Calculated properties

Task: estimate the PBEsol+SOC result for perovskite GdInO3.
Answer: magnetic moment per atom 1.39 μ_B/atom

Task: estimate the PBEsol result for a neutral missing Bi atom in BaAu3Bi3 (P6_3/m, No. 176) (periodic cell with 28 atoms).
Answer: electronic DOS in a window of about ±0.4 eV centered on the Fermi energy 0.389 states/eV per atom

Task: estimate the r²SCAN+D3(BJ)-ATM result for a neutral native Hf interstitial in HfSnS4 (C2/m, No. 12) (36 atoms per supercell, pure elements as reference).
Answer: formation enthalpy -3.31 eV

Q: What does r2SCAN give for Co2CuAg4Al (P4mm, No. 99)?
A: The average volume per atom is 14.6 Å³/atom.

Q: What does PBEsol give for Pb substituting for Bi in MnBiSe2I (C2/m) (1 in 6) (remark: not the ground state)?
A: The net spin magnetic moment per cell is 29 Bohr magnetons and the maximum local spin moment is 4.297 Bohr magnetons.

Task: estimate the r2SCAN result for ordered AlP0.5Sb0.5(11-20) (R3m, No. 160) (t_film = 10.3 Å).
Answer: electron affinity (EA) 4.40 eV

Task: estimate the PBEsol result for MgSc6Ir5 (Immm, No. 71).
Answer: compression modulus 153 GPa

Task: estimate the r2SCAN result for a neutral missing Al atom in Ba2Au3Zn4Al (P-4m2, No. 115) (periodic cell with 40 atoms).
Answer: electronic DOS in a window of about ±0.4 eV centered on the Fermi energy 0.477 states/eV per atom

Task: estimate the r²SCAN+D3(BJ)-ATM result for Ga substituting for Cd in Mg3CdS4 (P-43m) (1 in 8).
Answer: substitutional energy 1.48 eV

Task: estimate the LDA result for Ti6GaC(11-20) (R-3, No. 148) (t_film = 7.7 Å).
Answer: work function Φ 3.43 eV

Task: estimate the HSE06 result for a neutral missing La atom (next to 3 Pd) in La8PtPd5 (I-4, No. 82) (28 atoms per supercell, pure elements as reference) (remark: doubtful: it includes the strain energy of another functional's geometry).
Answer: formation enthalpy 1.67 eV

Q: What does HSE06 give for Mo substituting for Ga in rock-salt GaN (Fm-3m) (1 in 27) (remark: doubtful)?
A: The calculated largest gap near E_F is 1.033 eV.
In experiments on undoped GaN (P63mc), the band gap is 3.39 eV (bulk).

Task: estimate the r2SCAN result for Ti6P2O (C2/m, No. 12).
Answer: average volume per atom 13.8 Å³/atom

Task: estimate the PBEsol result for a neutral Zn-on-Pt antisite (4-fold site) in Ba2Pt3PdZn4 (P-4m2, No. 115) (30 atoms per supercell, pure elements as reference).
Answer: formation enthalpy 1.10 eV

Q: What does optB86b-vdW give for substitutional Au on the Ag site (6-fold site) in Ca3Ag8 (Im-3m, No. 229) (1 out of 32) (remark: doubtful: it includes the strain energy of another functional's geometry)?
A: The substitutional energy is -0.58 eV.

Task: estimate the r²SCAN+rVV10 result for CsMnBiCl6(11-20) (P312, No. 149) (t_film = 13.7 Å).
Answer: maximum local spin moment 4.552 Bohr magnetons

Q: What does HSEsol give for a neutral Fe vacancy in Mn4FeGe3 (P-31m) (32-atom cell)?
A: The electronic DOS in a window of about ±0.4 eV centered on the Fermi energy is 0.313 states/eV per atom, the spin polarization near E_F is -26.04 %, the net spin magnetic moment per cell is 63.6 Bohr magnetons and the maximum local spin moment is 3.820 Bohr magnetons.

Q: What does AM05 give for L12 NbRu3?
A: The electronic DOS in a window of about ±0.4 eV centered on the Fermi energy is 1.093 states/eV per atom.

Q: What does LDA give for Ba5V5O14 (P-3m1, No. 164) (remark: doubtful: it includes the strain energy of another functional's geometry)?
A: The formation enthalpy is -3.21 eV per atom.

Task: estimate the PBEsol result for substitutional W on the Cd site in CdO (Fm-3m, No. 225) (1 out of 16).
Answer: electronic DOS in a window of about ±0.4 eV centered on the Fermi energy 0.190 states/eV per atom

Q: What does LDA give for substitutional vanadium on the Pt site in Cu3Au-type PtCu3 (1 out of 8) (remark: doubtful)?
A: The net spin magnetic moment per cell is 2.727 Bohr magnetons.

Q: What does SCAN+rVV10 give for substitutional Hf on the W site in Nb4WC2N3 (P-6m2, No. 187) (1 out of 4) (remark: doubtful: it includes the strain energy of another functional's geometry)?
A: The substitutional energy is -3.12 eV.

Q: What does SevenNet-0 (machine-learned potential) give for the (010) surface of Ti3Ru (Cmcm) (4.4 Å film)?
A: The surface formation energy is 1.48 J/m2.

Q: What does r2SCAN give for substitutional P on the S site (site 3 of 5) in Mg4Zn4S5Te3 (P3m1, No. 156) (1 out of 15) (remark: doubtful)?
A: The net spin magnetic moment per cell is 0.250 Bohr magnetons and the maximum local spin moment is 0.041 Bohr magnetons.

Q: What does PBEsol give for Ir3Rh2(110) (I4/mmm, No. 139) (t_film = 7.6 Å)?
A: The work function Φ is 5.52 eV.

Task: estimate the M08-HX result for Mg6SSe5 (P31m, No. 157).
Answer: calculated band gap 5.80 eV

Q: What does PBEsol give for a neutral missing Se atom in a sheet of ZrSeTe (36 atoms per supercell, pure elements as reference)?
A: The formation enthalpy is 2.67 eV.

Q: What does PBEsol give for MgAuBiTe3 (P2_1/m, No. 11)?
A: The average volume per atom is 28.8 Å³/atom.

Task: estimate the HSE06 result for Ba2Al3GaO8 (P3, No. 143).
Answer: formation enthalpy -2.95 eV per atom

Q: What does r2SCAN give for a neutral Sb vacancy in AuAgSb (F-43m) (24-atom cell, from the pure elements)?
A: The formation enthalpy is 1.58 eV.

Q: What does revPBE0 give for Sb substituting for Hf in Ba4HfO6 (R-3c) (1 in 4)?
A: The calculated largest gap near E_F is 2.804 eV, the calculated energy gap between occupied and unoccupied states is 1.689 eV, the net spin magnetic moment per cell is 1 Bohr magnetons and the maximum local spin moment is 0.195 Bohr magnetons.

Task: estimate the LDA result for Sc2Te3(010) (C2/m, No. 12) (t_film = 6.1 Å) (remark: doubtful: it includes the strain energy of another functional's geometry).
Answer: surface formation energy 0.55 J/m2